Computed values

Formula  Theory  Remark  Heat of reaction ΔH at 298 K [kJ mol⁻¹]
metathesis reaction WH2Br3 + BH3 → WH3Br2 + BH2Br in the gas phase  PW6B95-D3(BJ)//ωB97X-D3(BJ)  not checked against measurements; strong spin-orbit coupling is left out  30.1
metathesis reaction GeCl3CH3 + Al(CH3)3 → GeCl2(CH3)2 + Al(CH3)2Cl in the gas phase  PBE0-D3(BJ)//ωB97X-D3(BJ)  not checked against measurements  -102.0